Calculations on Nb on the Si site (NbSi) in zinc blende Si0.5Ge0.5 (1/27 substitution) with MACE-MPA-0 (machine-learned potential) yield a substitutional energy of 2.51 eV.
With LDA, we obtain for W substituting for Si (site 1 of 2) in 4H-SiC [P63mc] (1 in 16) (remark: doubtful: it includes the strain energy of another functional's geometry) a substitutional energy of 4.69 eV.
With PBEsol, we obtain for Ca on the Mg site (CaMg) in double perovskite La2MgO6Pt (1/4 substitution) a substitutional energy of 0.06 eV.
Calculations on Zr on the Ta site (ZrTa) in GeKS5Ta [P-1] (1/6 substitution) with r2SCAN yield a substitutional energy of -0.46 eV.
Calculations on Cd substituting for Zn in RuZn4 [I4/m] (1 in 20) with PBEsol yield a substitutional energy of 0.61 eV.
With vdW-DF2, we obtain for I on the Se site (ISe) in Cd3SeTe2 [Cc] (1/6 substitution) (remark: doubtful: it includes the strain energy of another functional's geometry) a substitutional energy of 0.24 eV.
Calculations on Ge substituting for Sn in antiperovskite Sr3SnO [Pm-3m] (1 in 7) with r2SCAN yield a substitutional energy of 0.61 eV.
Calculations on Si on the Al site (SiAl) in Nb2CuAl3 intermetallic [R-3m] (1/12 substitution) with r2SCAN-L (remark: doubtful: it includes the strain energy of another functional's geometry) yield a substitutional energy of 0.28 eV.
With TM, we obtain for Ge on the Ga site (GeGa) in AgZnGa intermetallic [P3m1] (1/9 substitution) (remark: doubtful: it includes the strain energy of another functional's geometry) a substitutional energy of 0.39 eV.
With MS-PBEl, we obtain for Al on the Pd site (AlPd) in palladium ditelluride [P-3m1] (1/9 substitution) (remark: doubtful: it includes the strain energy of another functional's geometry) a substitutional energy of 0.45 eV.
Calculations on Te substituting for Sb (next to 3 Al and 1 Ga) in Ga6AlAs5Sb2 [P1] (1 in 6) with r2SCAN+SOC (remark: doubtful: it includes the strain energy of another functional's geometry) yield a substitutional energy of 0.16 eV.
With HSE06, we obtain for Hf on the Ti site (HfTi) (site 2 of 2) in titanium nickel sulfide Ti3NiS6 [P-31c] (1/12 substitution) a substitutional energy of -0.34 eV.
Calculations on Se on the O site (SeO) in La2OS2 [Ibam] (1/6 substitution) with HSE06 (remark: doubtful: it includes the strain energy of another functional's geometry) yield a substitutional energy of 4.76 eV.
Calculations on Mo on the Ti site (MoTi) in D019 trititanium aluminide (1/18 substitution) with PBEsol yield a substitutional energy of 0.19 eV.
With LDA, we obtain for O on the C site (O(C)) (site 1 of 2) in titanium vanadium carbide Ti5V2C3 [R-3m] (1/12 substitution) (remark: doubtful: it includes the strain energy of another functional's geometry) a substitutional energy of -4.84 eV.
With r2SCAN, we obtain for Zr on the Ga site (ZrGa) in beta-CoGa (1/16 substitution) (remark: doubtful: the cells may be in different spin or electronic states, so their differences needn't come from the stated change) a substitutional energy of -0.81 eV.
Calculations on Zn on the Mg site (ZnMg) in magnesium scandium tin oxide MgSc2SnO6 [R3] (1/4 substitution) with MS1 (remark: doubtful: it includes the strain energy of another functional's geometry) yield a substitutional energy of 3.13 eV.
Calculations on Si on the Ga site (SiGa) (4-fold site) in SrRh2Ga2 intermetallic [Cmme] (1/12 substitution) with HSE06 yield a substitutional energy of -0.26 eV.
Calculations on Sb on the Sn site (SbSn) in Ag6InSn intermetallic [P-6m2] (1/6 substitution) with optPBE-vdW yield a substitutional energy of 0.20 eV.
Calculations on Nb on the Ta site (NbTa) (site 1 of 2) in tantalum tungsten molybdenum phosphide TaWMoP3 [P-6m2] (1/6 substitution) with r2SCAN+SOC yield a substitutional energy of -0.26 eV.
Calculations on Mg substituting for Fe (next to 8 Fe) in D03 Fe3Ga [Fm-3m] (1 in 24) with MACE-MPA-0 (machine-learned potential) yield a substitutional energy of 0.87 eV.
With MACE-MPA-0 (machine-learned potential), we obtain for Sb on the Pb site (SbPb) (site 2 of 2) in lead monoxide [P6_3mc] (1/16 substitution) (remark: doubtful: it includes the strain energy of another functional's geometry) a substitutional energy of 0.07 eV.
With PET-MAD-S 1.6 (machine-learned potential), we obtain for Ge on the Bi site (GeBi) in francium silver bismuth iodide Fr2AgBiI6 [Fm-3m] (1/4 substitution) a substitutional energy of 0.43 eV.
With r2SCAN, we obtain for Ge on the In site (GeIn) in indium(II) telluride [Fm-3m] (1/16 substitution) a substitutional energy of 0.86 eV.